When tetragonal SrMg9Ga2 (space group #141) is calculated with r²SCAN, the colour CIELAB (L*) is 90, the colour CIELAB (a*) is 0.00, the colour CIELAB (b*) is -2 and the colour CIELAB (C*) is 2. We ran r2SCAN+rVV10 on orthorhombic CsBiZnTe3 (space group #63) and found that its mean Bader basin volume (Cs) is 39.3 Å³, its mean Bader basin volume (Bi) is 25.4 Å³, its mean Bader basin volume (Zn) is 16.9 Å³ and its mean Bader basin volume (Te) is 45.5 Å³. We ran r²SCAN on orthorhombic Ni2SnAs (space group #59) and found that its plasma frequency is 5.65 eV, its rms Fermi velocity is 5.26 ×10⁵ m/s, its resistivity times mean free path is 9.76 ×10⁻¹⁶ Ω m², its lowest plasma frequency is 5.10 eV, its highest plasma frequency is 6.32 eV and its resistivity times mean free path along best axis is 8.02 ×10⁻¹⁶ Ω m². We ran r2SCAN+rVV10 shifted to the HSE06 gap on rhombohedral PmBr2F (space group #160) and found that its refractive index at long wavelengths is 1.90, its electronic permittivity is 3.61, its refractive index at 589 nm is 1.94, its birefringence at long wavelengths is 0.010, its birefringence at 589 nm is 0.011 and its Abbe number is 32. When rhombohedral Cu3VSeS3 (space group #160) is calculated with r²SCAN, the field gradient Vzz (Cu) is -1.75 ×10²¹ V/m², the field gradient's asymmetry (Cu) is 0.13, the quadrupole coupling size (Cu) is 9.30 MHz, the highest NQR line (Cu) is 4.66 MHz, the field gradient Vzz (V) is 0.67 ×10²¹ V/m² and the field gradient's asymmetry (V) is 0.00. We ran r2SCAN+rVV10 on monoclinic Rb2KNa3Br6 (space group #12) and found that its mean electron mass is 0.36 m_e. When orthorhombic CaThBr6 (space group #51) is calculated with r2SCAN+rVV10, the shear modulus is 12.2 GPa, the Young's modulus is 31.7 GPa, the Poisson ratio is 0.30, the density is 5.38 g/cm³, the hydrostatic bulk modulus is 22.1 GPa and the universal anisotropy index is 1.9. When orthorhombic La2ScZrPt2 (space group #72) is calculated with r²SCAN, the elastic constant (C44) is 13.0 GPa, the elastic constant (C55) is 34.7 GPa and the elastic constant (C66) is 12.6 GPa. When beta-TiFeH (space group #51) is calculated with r²SCAN, the mean interband ε2 from 800 to 2500 nm is 29. When trigonal TlSrSbI6 (space group #149) is calculated with r2SCAN+rVV10, the field gradient Vzz (Tl) is 0.62 ×10²¹ V/m², the field gradient's asymmetry (Tl) is 0.00, the field gradient Vzz (Sr) is 1.10 ×10²¹ V/m², the field gradient's asymmetry (Sr) is 0.00, the quadrupole coupling size (Sr) is 8.08 MHz and the highest NQR line (Sr) is 1.35 MHz. We ran r2SCAN+rVV10 on Rb3TeS2 (space group P-62m) and found that its mean electron mass is 0.21 m_e. When monoclinic Ba2YPuS6 (space group #14) is calculated with r2SCAN+rVV10, the nearest neighbours (Pu–S) is 2.58 Å, the nearest neighbours (Y–S) is 2.68 Å and the nearest neighbours (Ba–S) is 3.14 Å. When tetragonal ScPtGa5 (space group #123) is calculated with r²SCAN, the plasma frequency is 5.97 eV, the rms Fermi velocity is 8.78 ×10⁵ m/s, the resistivity times mean free path is 12.5 ×10⁻¹⁶ Ω m², the lowest plasma frequency is 4.06 eV, the highest plasma frequency is 6.73 eV and the resistivity times mean free path along best axis is 10.0 ×10⁻¹⁶ Ω m². When orthorhombic MoNi2B4 (space group #71) is calculated with r²SCAN, the shear modulus is 128 GPa, the Young's modulus is 334 GPa, the Poisson ratio is 0.31, the density is 7.31 g/cm³, the hydrostatic bulk modulus is 293 GPa and the universal anisotropy index is 0.84. We ran r2SCAN+U on orthorhombic CaNi2(VO)2(PO4)4 (space group #26) and found that its mean electron mass is 33.00 m_e. When orthorhombic KCuZrTe2Se (space group #63) is calculated with r2SCAN+rVV10, the interband ε2 (0.5 eV) is 7.2, the interband ε2 (0.75 eV) is 6.8, the interband ε2 (1 eV) is 4.8, the interband ε2 (1.25 eV) is 3.5, the interband ε2 (1.5 eV) is 5.1 and the interband ε2 (2 eV) is 11. When tetragonal Y7Zn (space group #123) is calculated with r²SCAN (remark: metallic, and in good metals electrons carry most of the heat), the bulk over shear modulus is 1.54, the longitudinal sound speed is 4.14 km/s, the transverse sound speed is 2.45 km/s, the mean sound speed is 2.71 km/s, the Debye temperature is 258 K and the minimum lattice thermal conductivity is 0.51 W/(m K). When orthorhombic Sr3Ag2Sn3 (space group #63) is calculated with r²SCAN, the interband ε2 (0.5 eV) is 27, the interband ε2 (0.75 eV) is 22, the interband ε2 (1 eV) is 11, the interband ε2 (1.25 eV) is 11, the interband ε2 (1.5 eV) is 14 and the interband ε2 (2 eV) is 17. When monoclinic SbS2 (space group #12) is calculated with r2SCAN+rVV10, the hole density of states mass is 0.91 m_e, the effective density of valence states at 300 K is 2.2e+19 per cm³ and the distance to the next valence band is 0.07 eV. We ran r²SCAN on hexagonal Ni3ZnSi2 (space group #191) and found that its daylight through a 10 nm film is 29 %, its width of hyperbolic range is 0.00 eV and its mean interband ε2 from 800 to 2500 nm is 24. When MnCoGa2 (space group P4/mmm) is calculated with r²SCAN, the quadrupole coupling size (Co) is 9.59 MHz, the highest NQR line (Co) is 2.06 MHz, the field gradient Vzz (Ga) is -1.37 ×10²¹ V/m², the field gradient's asymmetry (Ga) is 0.00, the quadrupole coupling size (Ga) is 5.67 MHz and the highest NQR line (Ga) is 2.83 MHz. When tetragonal NbIr5Al4 (space group #123) is calculated with r²SCAN, the absorption of a small sphere in water (400 to 700 nm) is 13 μm²/μm³ and the absorption of a small sphere in water (700 to 1350 nm) is 7.1 μm²/μm³. We ran r²SCAN on tetragonal CaCu2SnS4 (space group #121) and found that its electron density of states mass is 0.25 m_e, its effective density of conduction states at 300 K is 3.2e+18 per cm³, its distance to the next conduction band is 1.14 eV, its hole mass is 1.1 m_e, its hole density of states mass is 1.8 m_e and its effective density of valence states at 300 K is 5.9e+19 per cm³. We ran r²SCAN on UPtGe (space group Imm2) and found that its shear modulus is 51.8 GPa, its Young's modulus is 136 GPa, its Poisson ratio is 0.31, its density is 14 g/cm³, its hydrostatic bulk modulus is 116 GPa and its universal anisotropy index is 0.19. We ran r²SCAN on monoclinic Sc2FeZn6 (space group #12) and found that its nearest neighbours (Fe–Zn) is 2.42 Å and its nearest neighbours (Sc–Zn) is 2.86 Å. When rhombohedral plutonium monosulfide (space group #166) is calculated with r²SCAN, the resistivity times mean free path along worst axis is 247 ×10⁻¹⁶ Ω m². When orthorhombic mercury(II) hydroxide fluoride (space group #19) is calculated with r²SCAN, the mean electron mass is 0.57 m_e. We ran r²SCAN on rhombohedral Ni3RhS6 (space group #146) and found that its resistivity times mean free path along worst axis is 67.0 ×10⁻¹⁶ Ω m² and its spin polarisation of current is 96 %. When orthorhombic LaPd5As2 (space group #71) is calculated with r²SCAN, the nearest neighbours (Pd–As) is 2.40 Å and the nearest neighbours (La–As) is 3.19 Å. We ran r2SCAN+U+rVV10 on triclinic KVBr4 (space group #2) and found that its mean electron mass is 11.00 m_e. When alpha-Mg2V2O7 (space group P21/c) is calculated with GW (G0W0@r2SCAN), the calculated band gap is 5.68 eV. We ran r²SCAN on Na3NiH5 (space group Cmcm) and found that its bulk over shear modulus is 1.47, its longitudinal sound speed is 5.27 km/s, its transverse sound speed is 3.15 km/s, its mean sound speed is 3.48 km/s, its Debye temperature is 471 K and its minimum lattice thermal conductivity is 1.3 W/(m K).